Crystal & Symmetry & Method & Result & observed \\
\hline
Al$_5$CuV$_6$ & Immm, #71 & r²SCAN & average Bader volume of V 13.4 Å3; average Bader volume of Cu 18.3 Å3; average Bader volume of Al 14.5 Å3 & - \\
PrMnSi2 & Cmcm & r²SCAN & Drude plasma energy ħΩ_p 1.84 eV; √⟨v_F²⟩ 2.82 ×10⁵ m/s; ρ$_0$ × λ 44.1 ×10⁻¹⁶ Ω m²; minimum unscreened plasma frequency 1.56 eV; maximum plasma frequency 2.09 eV; figure of merit ρλ along the optimal transport axis 35.0 ×10⁻¹⁶ Ω m² & - \\
Sc8CoSn2 & Immm & r²SCAN & electron occupation of the 3d subshell per scandium atom 1.9; occupied Sc 3d band center relative to the Fermi level -1.45 eV; electron occupation of the 3d subshell per cobalt atom 7.9; occupied Co 3d band center relative to the Fermi level -2.27 eV; electron occupation of the 5s subshell per tin atom 1.4; occupied Sn 5s band center relative to the Fermi level -8.10 eV & - \\
HgKS$_3$Sb & C2/c, #15 & r2SCAN+rVV10 & elastic modulus c$_{46}$ -0.1 GPa & - \\
Ge$_2$O$_3$S$_2$Sr & P2$_1$/c, #14 & HSE06 & calculated energy gap 3.8 eV & Ge2O3S2Sr (monoclinic): band gap 3.73 eV \\
Cl$_4$FeTl & P2$_1$/m, #11 & r2SCAN+U+rVV10 shifted to the HSE06 gap & n (λ = 589 nm, E at 11° to b) 1.95; RI at 589 nm (39° from the c axis) 1.96; refractive index at 589 nm in a direction 47° from the a axis 2.02 & - \\
C24H24MnN6O4 & P-1 & r2SCAN+rVV10 & calculated energy gap 1.8 eV & - \\
CoGa$_5$Y$_3$ & P$\bar{6}$2m, #189 & r²SCAN & spectral position of the reflectivity minimum 440 nm; dip reflectance 50 % & - \\